r²SCAN gives intermetallic PdCu5Sn2 in Pm, #6 (+0.5% uniaxial strain along [100]) a density of states within about 0.2 eV of the Fermi energy of 0.289 states/eV per atom, an elastic strain energy of 0.143 meV per atom and a uniaxial tensile stress (negative in compression) of 0.537 GPa.
MACE-MPA-0+D3(BJ) (machine-learned potential) predicts that ordered Mg0.4Zn0.6O in Imm2, #44 has a bulk elastic modulus of 134 GPa.
EAM (force field) predicts that aluminum in Im-3m, #229 has a total energy relative to the hexagonal close-packed (A3) phase of 33.97 meV per atom.
DFT-LDA predicts that intermetallic GdRu2 in Fd-3m, #227 (-1.2% biaxial strain in the (001) plane) has a density of states within about 0.2 eV of the Fermi energy of 1.041 states/eV per atom, a spin polarization around the Fermi energy of 17.33 %, a max. atomic spin moment m_s of 6.785 μ_B, an elastic strain energy of 1.501 meV per atom and an average in-plane stress (tensile positive) of -1.153 GPa.